Calculated properties

According to SevenNet-0 (machine-learned potential), Ti₅Fe₄Ir (space group P4/mmm, no. 123) has a lowest optical-branch frequency at the BZ center (negative for an imaginary mode) of 34.57 1/cm.
According to optB88-vdW+U, CaRuAs (space group P4/nmm, no. 129) (on the lattice of BaRuAs) has a calculated electronic band gap of 0.0 eV.
According to rev-vdW-DF2, GePoTe (space group P2₁/m, no. 11) (remark: doubtful) has a density of electronic states g(E) within roughly 0.2 eV on either side of the Fermi level of 0.412 states/eV per atom.
According to revPBE0, Rb₃Cs₃Cd₆AsP₅ (space group P31m, no. 157) (-0.75% uniaxial strain along [1-100]) has a calculated E_g (direct) of 1.524 eV.
According to TASK, CaCoF5 (space group C2/m) has a highest spin magnetic moment among all atomic sites of 3.292 μ_B.
According to PET-OMAD-S (machine-learned potential), ordered ZnP₀.₅As₁.₅ (space group Cmc2₁, no. 36) has a compression modulus of 67 GPa.
At the LDA+U level, Ti₄AlN₃ MAX phase (+3% biaxial strain in the (10-10) plane, other dimensions held) shows an energy relative to the unstrained structure of 29.27 meV atom⁻¹ and an avg. in-plane stress (+ = tension) of 13.27 GPa.
At the r2SCAN+D3(BJ) level, C₁₃H₁₀N₄Se₅ (space group C2, no. 5) shows a ΔH_f of 0.1 eV atom⁻¹.
According to r2SCAN meta-GGA, NpNi₂Si₂ (space group I4/mmm, no. 139) (+1.5% biaxial strain in the (110) plane) (remark: doubtful) has an energy relative to the unstrained structure of -5.799 meV atom⁻¹ and an avg. in-plane stress (+ = tension) of 2.413 GPa.
At the HSE06 hybrid DFT level, Cs₂Ag₃I₂Br₃ (space group C2/m, no. 12) shows a calculated E_g (direct) of 3.561 eV.
At the optPBE-vdW level, V₂Cr₂Al₅ (space group Immm, no. 71) (+1% biaxial strain in the (001) plane) shows a calculated electronic band gap of 0.0 eV.
At the DFT (PBEsol) level, ScMo₂AlIn₃ (space group Cmmm, no. 65) (Cmmm order with 25% unlike pairs) shows a volume of 19 A^3/atom.
At the r2SCAN meta-GGA level, Mn₃Pt₇ (space group C2/m, no. 12) (-2% uniaxial strain along [010]) shows a distance from Pt to its farthest first-shell neighbor of 2.839 Å and an average transverse strain of 0.819 %.
According to HSE06 hybrid DFT, Be8CoIrAl2 (space group P-4m2) (-0.5% uniaxial strain along [100]) (remark: doubtful: the k-points may have missed a band edge, or a crossing of bands) has a calculated electronic band gap of 0.7 eV.
According to AM05, Hf₂Cu₂PbSiAs₂ (space group P4̄m2, no. 115) has a ΔH_f of -0.3 eV atom⁻¹.
According to rVV10, C₁₄H₁₈Ag₂Cl₄N₂ (space group C2/m, no. 12) (+3% biaxial strain in the (001) plane) has a volume of 12 A^3/atom.